Simulation summary

With HSE06, we obtain for CaNiCuSi (P63mc) a calculated band-gap energy of 0.00 eV. Calculations on WCo8 (I4/mmm) with PBEsol yield an atomic volume of 10.8 Å³ per atom. Experimentally, TaTi3 (phase not stated) has a band gap of 0 eV (a metal, no gap). Calculations on TaTi3 (I4/mmm) with TM yield a calculated band-gap energy of 0.00 eV. With PET-OMat-S (machine-learned potential), we obtain for Au2In7Sn (P1) a ΔE_f of -0.13 eV/atom. With PBEsol, we obtain for CuPt-ordered Ga2AsSb (R3m) (+3% biaxial strain in the (0001) plane) an atomic volume of 26.8 Å³ per atom. With PBEsol, we obtain for Rb3YCl6 (R-3) a G_H of 5.18 GPa, a Hill Young's modulus E_H of 13.87 GPa, a single-crystal elastic constant C11 of 26.52 GPa, a single-crystal elastic constant C12 of 14.54 GPa and a single-crystal elastic constant C13 of 9.26 GPa. With optB88-vdW, we obtain for In2Ga5AlAs8 (P3m1) (remark: doubtful: it includes the strain energy of another functional's geometry) a ΔE_f of -0.29 eV/atom. With PBEsol, we obtain for In2Al2NAs3 (Cm) a ΔE_f of -0.21 eV/atom.